DFT results

cubic boron nitride, S_N-v_B pair, charge +1, spin 1/2, about Cs symmetry, nucleus: S with 3 B at 1.88 to 1.89 Å, part of the defect, 2.37 Å from the atom with the most spin; hybrid DFT (HSE06) (remark: may be spin-contaminated; the isotropic part lacks core polarization); isotropic ³³S hyperfine coupling a: 61.2 MHz; axial ³³S hyperfine coupling b (A∥ = a + 2b): 10.3 MHz